compound  case  theory  remark  shift of the onset of the O K-edge absorption (relative to the same atom without the defect) [eV]  shift of the centroid of the O K-edge absorption (relative to the same atom without the defect) [eV]
amorphous In-Ga-Zn-O (In:Ga:Zn = 4:2:3)  O atom (of a hydroxyl; neighbours In at 2.15 Å (which has 5 O), In at 2.34 Å (6 O), In at 2.52 Å (5 O); H at 0.978 Å; 0.98 Å from the defect) at interstitial H (charge +1; as a hydroxyl; nearest metals In at 2.6 Å, In at 2.7 Å, In at 2.8 Å, In at 2.9 Å and Ga at 3.1 Å)  r2SCAN with half a core hole  such values missed their lab check; a learned potential made the glass  2.38  1.29
amorphous In-Ga-Zn-O (In:Ga:Zn = 10:1:1)  O atom (neighbours Zn at 2.05 Å (which has 4 O), In at 2.21 Å (5 O), In at 2.22 Å (5 O), In at 2.27 Å (5 O); 1.64 Å from the defect) at an O vacancy (charge +2; the missing O was bonded to 2 In and 1 Zn; nearest metals Zn at 1.9 Å, In at 2.2 Å, In at 2.3 Å, In at 3.2 Å and In at 3.5 Å)  r2SCAN with a full core hole  such values missed their lab check; a learned potential made the glass  0.11  -0.13
amorphous In-Ga-O with In:Ga = 1:2  O atom (of a hydroxyl; neighbours Ga at 1.87 Å (which has 4 O), In at 2.17 Å (6 O); H at 1.016 Å; 1.02 Å from the defect) at interstitial H (charge +1; as a hydroxyl; nearest metals Ga at 2.3 Å, In at 2.5 Å, Ga at 2.7 Å, Ga at 2.8 Å and In at 3.1 Å)  r2SCAN with a full core hole  such values missed their lab check; a learned potential made the glass  1.71  1.00
amorphous In-Zn-O with In:Zn = 5:1  O atom (of a hydroxyl; neighbours Zn at 2.06 Å (which has 4 O), In at 2.23 Å (6 O), In at 2.28 Å (5 O); H at 0.982 Å; 0.98 Å from the defect) at interstitial H (charge +1; as a hydroxyl; nearest metals In at 2.4 Å, Zn at 2.5 Å, In at 2.6 Å, Zn at 2.9 Å and In at 3.2 Å)  r2SCAN with half a core hole  such values missed their lab check; a learned potential made the glass  2.01  1.39